According to r²SCAN on HSE06 geometries, the C_Si–Ti_Si complex in 4H-silicon carbide (P63mc) (4H polytype, charge -1, spin 1/2, on the quasi-cubic site of Si and the quasi-cubic site of Si, about C1 symmetry, nucleus: Si with 4 C at 1.84 to 1.91 Å, 3.01 Å from the atom with the most spin) has a net spin on the atom (in its Voronoi cell) of 0.011 electrons.

According to PBEsol on HSE06 geometries, the Lu_Hf–Zr_Hf complex in baddeleyite-type hafnia (charge 0, spin 1/2, about C1 symmetry, nucleus: Lu with 7 O at 2.14 to 2.33 Å, part of the defect, 2.25 Å from the atom with the most spin) has a net spin on the atom (in its Voronoi cell) of 0.011 electrons.